DFT results

According to r²SCAN, F_i migration in tetragonal RuO2 (P42/mnm, #136) (highest saddle point for 3D diffusion, F coordinated by 3 Ru and 4 O, host O displaced from lattice sites) (remark: run without spin, though r2SCAN would give the crystal moments) has a smallest ħω of the three localized F modes in a rigid host lattice of 28 meV, a second-lowest of the three local vibrational mode energies of F (host atoms fixed) of 45 meV and a highest vibrational mode energy ħω of F (host atoms fixed) of 66 meV.